{"compound": "α-quartz SiO2(10-10), vicinal silanol coverage 7.6 nm⁻²", "system": "reaction O-H* + InMe3 → O-InMe2* + CH4 (first ligand exchange), cell cross-section 1.31 nm² parallel to the surface", "method": "transition-state theory on ωB97M-V//r²SCAN+rVV10", "remark": "r2SCAN+rVV10 missed its lab check on barriers", "log10 of the reaction rate per free site in s⁻¹ from the gas at 1 Torr and 100 °C": 2.6, "log10 of the reaction rate per free site in s⁻¹ from the gas at 1 Torr and 200 °C": 1.9, "log10 of the reaction rate per free site in s⁻¹ from the gas at 1 Torr and 300 °C": 1.5, "log10 of the reaction rate per free site in s⁻¹ from the gas at 1 Torr and 400 °C": 1.2, "log k (base 10, s⁻¹) referenced to the adsorbed state, T = 100 °C": 5.7, "log k (base 10, s⁻¹) referenced to the adsorbed state, T = 200 °C": 7.1}
{"compound": "otherwise clean InN(11-20)", "system": "reaction NH3(g) + CH3* → NH2* + CH4(g) (exchange with a surface group; the molecule's H atom bonds to the surface group's C atom, and the rest of the molecule stays on the surface) at a surface In atom, a neighbouring N bears H, 1.40 nm² cell", "method": "transition-state theory on r²SCAN+rVV10", "remark": "not checked against measurements", "log10 of the reaction rate per free site in s⁻¹ from the gas at 1 Torr and 550 °C": 1.3, "log10 of the reaction rate per free site in s⁻¹ from the gas at 1 Torr and 700 °C": 1.4, "log k (base 10, s⁻¹) referenced to the adsorbed state, T = 400 °C": 0.9, "log k (base 10, s⁻¹) referenced to the adsorbed state, T = 550 °C": 3.1, "log k (base 10, s⁻¹) referenced to the adsorbed state, T = 700 °C": 4.5}
{"compound": "(2×1) Si(100) with one fluorine atom chemisorbed on each atom of the surface dimers", "system": "etch step (*Si)2(*SiF)SiF + CF2(g) → (*Si)(*SiF)SiF-CF2-*Si (CF2 inserting into the Si-Si back bond), computational cell spanning 1.18 nm² in the surface plane", "method": "transition-state theory on r²SCAN+rVV10", "remark": "this method missed its lab check on barriers; a barrierless path may exist; a lower path may exist", "log10 of the reaction rate per free site in s⁻¹ from the gas phase at 1 Torr and 25 °C": 1.7, "log10 of the reaction rate per free site in s⁻¹ from the gas phase at 1 Torr and 250 °C": 1.3, "log10 of the reaction rate per free site in s⁻¹ from the gas phase at 1 Torr and 600 °C": 1.2, "decadic logarithm of the barrier-crossing rate constant in s⁻¹ from the adsorbed state at 25 °C": 7.6, "decadic logarithm of the barrier-crossing rate constant in s⁻¹ from the adsorbed state at 250 °C": 9.0, "decadic logarithm of the barrier-crossing rate constant in s⁻¹ from the adsorbed state at 600 °C": 9.8}
{"compound": "(2×1) Ge(100) with one iodine atom chemisorbed on each atom of the surface dimers", "system": "etch step (*Ge)2(*GeI)GeI + HCl(g) → (*Ge)2GeICl + *GeHI (HCl breaking the Ge-Ge dimer bond), computational cell spanning 1.28 nm² in the surface plane", "method": "transition-state theory on rev-vdW-DF2//r²SCAN+rVV10", "remark": "r2SCAN+rVV10 missed its lab check on barriers", "log10 of the reaction rate per free site in s⁻¹ from the gas phase at 1 Torr and 25 °C": -25.7, "log10 of the reaction rate per free site in s⁻¹ from the gas phase at 1 Torr and 250 °C": -13.6, "log10 of the reaction rate per free site in s⁻¹ from the gas phase at 1 Torr and 600 °C": -6.9, "decadic logarithm of the barrier-crossing rate constant in s⁻¹ from the adsorbed state at 25 °C": -20.1, "decadic logarithm of the barrier-crossing rate constant in s⁻¹ from the adsorbed state at 250 °C": -6.9}
{"compound": "LiF (100) surface", "system": "ligand transfer F* + SiCl4 → Cl* + SiFCl3, which hands Cl to a top Li atom (originally bonded to 5 F), simulation cell with a 1.18 nm² cross-section parallel to the surface", "method": "transition-state theory on rev-vdW-DF2//r²SCAN+rVV10", "remark": "r2SCAN+rVV10 missed its lab check on barriers; a higher saddle may lie on the way; a lower path may exist; the saddle covers only a later part of the step", "log10 of the reaction rate per free site (s⁻¹) from the gas at 1 Torr and 150 °C": -7.9, "log10 of the reaction rate per free site (s⁻¹) from the gas at 1 Torr and 250 °C": -6.2, "log10 of the reaction rate per free site (s⁻¹) from the gas at 1 Torr and 350 °C": -4.9, "common logarithm of the elementary-step rate constant in s⁻¹ at 150 °C, referenced to the adsorbed state": 0.0, "common logarithm of the elementary-step rate constant in s⁻¹ at 250 °C, referenced to the adsorbed state": 2.3, "common logarithm of the elementary-step rate constant in s⁻¹ at 350 °C, referenced to the adsorbed state": 3.8}
{"compound": "4H-SiC(0001), with one H on each top Si atom", "system": "etch step (*C)3Si• + COF2(g) → (*C)3SiF + COF(g) (the dangling bond taking F from COF2), 0.98 nm² cell", "method": "transition-state theory on HSE06-D3(BJ)//r²SCAN+rVV10 with a ωB97M-V cluster correction", "remark": "r2SCAN+rVV10 missed its lab check on barriers; on the hexagonally stacked one of this polytype's two terraces; semilocal DFT tends to lower or remove radicals' barriers", "log10 of the reaction rate per free site in s⁻¹ from the gas phase at 1 Torr and 25 °C": -14.6, "log10 of the reaction rate per free site in s⁻¹ from the gas phase at 1 Torr and 250 °C": -7.0, "log10 of the reaction rate per free site in s⁻¹ from the gas phase at 1 Torr and 600 °C": -2.7, "decadic logarithm of the barrier-crossing rate constant in s⁻¹ from the adsorbed state at 25 °C": -6.2}
{"compound": "bare GaP(110)", "system": "etch step NF3(g) → F (on 1 Ga) + NF2 (on 1 P) (NF3 breaking its N-F bond), 1.25 nm² cell", "method": "transition-state theory on r²SCAN+rVV10", "remark": "not checked against measurements", "log10 of the reaction rate per free site (s⁻¹) from the gas at 1 Torr and 25 °C": 3.8, "log10 of the reaction rate per free site (s⁻¹) from the gas at 1 Torr and 250 °C": 3.2, "log10 of the reaction rate per free site (s⁻¹) from the gas at 1 Torr and 600 °C": 3.1, "common logarithm of the elementary-step rate constant in s⁻¹ at 25 °C, referenced to the adsorbed state": 10.8, "common logarithm of the elementary-step rate constant in s⁻¹ at 250 °C, referenced to the adsorbed state": 11.5, "common logarithm of the elementary-step rate constant in s⁻¹ at 600 °C, referenced to the adsorbed state": 12.0}
{"compound": "clean TiO2(110) (rutile)", "system": "ligand transfer O* + SiF4 → O-SiF3* + F*, which hands F to a top Ti atom (originally bonded to 5 O), simulation cell with a 1.15 nm² cross-section parallel to the surface", "method": "transition-state theory on RPBE//r²SCAN+rVV10", "remark": "not checked against measurements; sensitive to the slab's thickness; this method's largest rise lies between other states", "log10 of the reaction rate per free site (s⁻¹) from the gas at 1 Torr and 150 °C": -8.1, "log10 of the reaction rate per free site (s⁻¹) from the gas at 1 Torr and 250 °C": -6.3, "log10 of the reaction rate per free site (s⁻¹) from the gas at 1 Torr and 350 °C": -5.0}
{"compound": "a-Al2O3 surface, F surface density 7.2 nm⁻²", "system": "ligand transfer F* + SiBr4 → Br* + SiFBr3, which hands Br to a top Al atom (originally bonded to 2 O and 2 F), simulation cell with a 1.11 nm² cross-section parallel to the surface", "method": "transition-state theory on r²SCAN+rVV10", "remark": "this method missed its lab check on barriers; one patch of a glass that a learned potential made; the surface is metastable, as it has a lower form", "log10 of the reaction rate per free site (s⁻¹) from the gas at 1 Torr and 150 °C": -1.4, "log10 of the reaction rate per free site (s⁻¹) from the gas at 1 Torr and 250 °C": -1.1, "log10 of the reaction rate per free site (s⁻¹) from the gas at 1 Torr and 350 °C": -0.8, "common logarithm of the elementary-step rate constant in s⁻¹ at 150 °C, referenced to the adsorbed state": 3.4, "common logarithm of the elementary-step rate constant in s⁻¹ at 250 °C, referenced to the adsorbed state": 5.1, "common logarithm of the elementary-step rate constant in s⁻¹ at 350 °C, referenced to the adsorbed state": 6.2}
{"compound": "clean GaN(0001)-2×2 with Ga adatoms", "system": "reaction NH2N(CH3)2(g) → NH2* + N(CH3)2* (dissociative adsorption; NH2 goes to the Ga rest atom and N(CH3)2 to the Ga adatom) at an adatom and the nearest rest atom (bare Ga and bare Ga), 1.05 nm² cell", "method": "transition-state theory on RPBE//r²SCAN+rVV10", "remark": "r2SCAN+rVV10 missed its lab check on barriers", "log10 of the reaction rate per free site in s⁻¹ from the gas at 1 Torr and 700 °C": -0.8, "log10 of the reaction rate per free site in s⁻¹ from the gas at 1 Torr and 900 °C": -0.3, "log10 of the reaction rate per free site in s⁻¹ from the gas at 1 Torr and 1100 °C": 0.0, "log k (base 10, s⁻¹) referenced to the adsorbed state, T = 700 °C": 9.6, "log k (base 10, s⁻¹) referenced to the adsorbed state, T = 900 °C": 10.3, "log k (base 10, s⁻¹) referenced to the adsorbed state, T = 1100 °C": 10.7}
{"compound": "LaCl3 (10-10) surface", "system": "ligand transfer Cl* + HCOOH → HCOO* + HCl, which hands HCOO to a top La atom (originally bonded to 8 Cl), simulation cell with a 1.96 nm² cross-section parallel to the surface", "method": "transition-state theory on ωB97M-V//r²SCAN+rVV10", "remark": "r2SCAN+rVV10 missed its lab check on barriers", "log10 of the reaction rate per free site (s⁻¹) from the gas at 1 Torr and 250 °C": -1.6, "log10 of the reaction rate per free site (s⁻¹) from the gas at 1 Torr and 350 °C": -1.2, "common logarithm of the elementary-step rate constant in s⁻¹ at 150 °C, referenced to the adsorbed state": -3.7, "common logarithm of the elementary-step rate constant in s⁻¹ at 250 °C, referenced to the adsorbed state": -0.6, "common logarithm of the elementary-step rate constant in s⁻¹ at 350 °C, referenced to the adsorbed state": 1.5}
{"compound": "clean InAs(001)-β2(2×4)", "system": "reaction H2O(g) → OH* + H* (dissociative adsorption) at the two atoms of one dimer (bare As and bare As), the dimer is a top one, 2.96 nm² cell", "method": "transition-state theory on RPBE//r²SCAN+rVV10", "remark": "r2SCAN+rVV10 missed its lab check on barriers; a higher saddle may lie on the way", "log10 of the reaction rate per free site in s⁻¹ from the gas at 1 Torr and 400 °C": -11.8, "log10 of the reaction rate per free site in s⁻¹ from the gas at 1 Torr and 550 °C": -9.0, "log10 of the reaction rate per free site in s⁻¹ from the gas at 1 Torr and 700 °C": -7.0}